DFT results

compound & space group & theory & remark & E_f [eV atom⁻¹] \\
\hline
orthorhombic C₄CuIr & Cmmm & SevenNet-l3i5 (machine-learned potential) & - & 2.0 \\
triclinic C₆H₁₈N₈O₆S₂ & P1̄ & PBEsol+D3 & doubtful: it includes the strain energy of another functional's geometry & -0.7 \\
monoclinic Br₁₂OsS₂ & C2/m & vdW-DF-C09 & doubtful: it includes the strain energy of another functional's geometry & -0.7 \\
orthorhombic Cl₄Cu₂Mg & Ama2 & DFT-PBEsol & - & -1.0 \\